DFT results

1T-SnSe2, electron carriers by PBEsol on HSE06 bands → carrier drift mobility (300 K) 92 cm² V⁻¹ s⁻¹, weighted carrier mobility at 300 K 130 cm² V⁻¹ s⁻¹, diffusion coefficient D at 300 K 2.4 cm²/s, carrier momentum relaxation time τm at T = 300 K 18 fs, acoustic-phonon resistivity share ρac/ρ to the nearest 5% 10, 300 K effective mass for conductivity calculations 0.35 m_e
wurtzite MgTe, valence-band holes by PBEsol on HSE06 bands with spin–orbit coupling → carrier drift mobility (300 K) 29 cm² V⁻¹ s⁻¹, weighted carrier mobility at 300 K 55 cm² V⁻¹ s⁻¹, diffusion coefficient D at 300 K 0.75 cm²/s, carrier momentum relaxation time τm at T = 300 K 18 fs, acoustic-phonon resistivity share ρac/ρ to the nearest 5% 15, 300 K effective mass for conductivity calculations 1.1 m_e